Computed values

When an ordered alloy with yttrium at a site fraction x = 1/8 on the gallium sublattice of GaAs (F-43m) (F-43m Ga7YAs8 cell, zero net charge, [111] tensile loading, transverse and shear stresses relaxed) is calculated with DFT-PBEsol (remark: not checked against measurements; earlier instabilities weren't tested), the ideal tensile strength (first peak of the true stress) is 8.31 GPa, the engineering tensile strain at the peak stress is 13.2 % and the change in the ideal tensile strength from the pure host's is -35.3 %.